PBE+D3(BJ) run on Re3S4Cl [P-1], sheet, 2 layers finished: cleavage energy = 0.40 J/m^2